InAl3 (P63/mmc), (0001) surface, 12.8 Å film
functional: RPBE
remark: doubtful: it includes the strain energy of another functional's geometry
surface energy γ: 0.45 J m-2

triclinic Sc₆YGaN₈ (P1̄)
functional: LAK
remark: doubtful
effective mass of electrons: 0.32 m₀

(0001) hexagonal tungsten silicide surface, 11.0 Å film
functional: PET-OMat-S (machine-learned potential)
surface energy γ: 1.62 J m-2

monoclinic ZrSnS₄ (P2/m), atomically thin sheet, 2 layers
functional: DFT (PBEsol)
remark: doubtful: the gap is so narrow that the bands may be crossed or inverted
computed bandgap energy: 0.04 eV

rhombohedral Sn₄GeSeTe₄ (R3m)
functional: DFT (PBEsol)
volume: 29.1 A^3/atom

tetragonal ZrTaC₂ (P4/mmm)
functional: DFT-LDA
remark: doubtful
density of electronic states g(E) within roughly 0.4 eV on either side of the Fermi level: 0.292 states/eV per atom

tetragonal Sr₂HfSnO₆ (I4/m)
functional: DFT-LDA
remark: doubtful: it includes the strain energy of another functional's geometry
heat of formation: -3.17 eV per atom

Sn (P63/mmc)
functional: AM05
density of electronic states g(E) within roughly 0.4 eV on either side of the Fermi level: 0.076 states/eV per atom

rhombohedral ordered Hf₀.₅Zr₀.₅ (R3̄m)
functional: DFT (PBE)
density of electronic states g(E) within roughly 0.2 eV on either side of the Fermi level: 1.519 states/eV per atom
mean carrier speed at the Fermi energy: 4.468 10⁵ m/s
VRH shear modulus G: 38.38 GPa
Young's modulus (Voigt–Reuss–Hill average): 102.4 GPa
elastic constant C11: 168.5 GPa
elastic constant C12: 77.07 GPa

monoclinic magnesium metasilicate (MgSiO₃) (C2/m), (001) face, 16.7 Å film
functional: PBE+D3(BJ)
ionisation energy: 6.14 eV

monoclinic Ga₄Al₂Sb₂PN₃ (Pm)
functional: r2SCAN meta-GGA
computed bandgap energy: 0.00 eV

tetragonal tantalum disilicide (TaSi₂) (I4/mmm), (001) face, 8.2 Å film
functional: DFT (PBE)
work function φ: 4.14 eV
experiment: TaSi2 (P6222): work function = 4.71 eV (298 K)

monoclinic Sn₂GeSiO₈ (C2)
functional: r2SCAN+D3(BJ)-ATM
remark: doubtful
hole effective mass (harmonic mean over directions): 4.345 m₀

nickeline (nickel monoarsenide), (112̄0) face, 5.4 Å film
functional: DFT-LDA
remark: doubtful: it includes the strain energy of another functional's geometry
surface energy γ: 1.50 J m-2

rhombohedral ordered Sc₀.₇₅In₀.₂₅N (R3̄m), Va_N⁰ (next to 3 In and 3 Sc), 32-atom cell, from the pure elements
functional: DFT (PBEsol)
E_form: 2.04 eV

wurtzite ZnS (P63mc), (10-10) surface, 6.6 Å film
functional: Stillinger-Weber (force field)
surface energy γ: 1.03 J m-2

MgCdZn2O4 (Amm2), (010) surface, 4.0 Å film
functional: r2SCAN meta-GGA
work function φ: 5.76 eV

HfVO4, (110) film, about 7 Å thick ({100} on the underlying tetragonal axes), with Se for the outermost O
functional: DFT (PBE)
remark: doubtful
net magnetic moment μ: 0.20 μB per atom

(100) tetragonal LuNi₂Ge₂ surface (I4/mmm), 8.1 Å film
functional: DFT (PBE)
surface energy γ: 1.44 J m-2

cubic Mo₆PtAl (Pm3̄)
functional: optB86b-vdW
density of electronic states g(E) within roughly 0.4 eV on either side of the Fermi level: 0.689 states/eV per atom

(112̄0) trigonal ZrWC surface (P3m1), 7.9 Å film
functional: r2SCAN meta-GGA
remark: doubtful: it includes the strain energy of another functional's geometry
surface energy γ: 2.76 J m-2

B3C6P2N (P1)
functional: DFT (PBE)
hole effective mass (harmonic mean over directions): 0.379 m₀

monoclinic InGa₆AlN₈ (Pm), C_N (site 6 of 8), 6.25% C
functional: DFT (PBEsol)
lattice parameter along the a axis: 5.250 Å
lattice parameter b: 3.215 Å
c lattice constant: 11.21 Å
average of the 4 shortest interatomic distances from the doping site: 1.958 Å
relative change in mean atomic volume: 0.895 %

As2Si3O9 (P63/m), sheet, 1 layer
functional: DFT-LDA
EA: 1.47 eV